crystal, symmetry, functional, result
triclinic Rb2Si10O21, "P-1, No. 2", r2SCAN+rVV10, E_f -2.94 eV/atom
trigonal Ba3MgSi2O8, "P-3m1, No. 164", r²SCAN, Wulff-shape surface energy Σγ_hkl A_hkl/ΣA_hkl 0.90 J/m^2; proportion of the equilibrium particle surface occupied by the dominant facet type 43 %; flatness of the equilibrium crystal habit 1; elongation ratio of the Wulff shape 1.1; degree of sphericity of the equilibrium crystal habit 0.93; formation energy of a 5 nm nanoparticle -3.116 eV/atom
cubic ScRhTe, "F-43m, No. 216", r²SCAN, crystal density 7.40 g/cm^3; formation energy ΔE_cp relative to the most competing phases -83 meV per atom; cohesive energy (E_coh) 5.11 eV/atom
monoclinic Na3SiTe3, "P2_1/c, No. 14", r2SCAN+rVV10, E_b (hydrogenic donor) 96.83 meV; effective donor Bohr radius a_D 7.0 angstrom; effective static dielectric constant seen by a point charge 11.3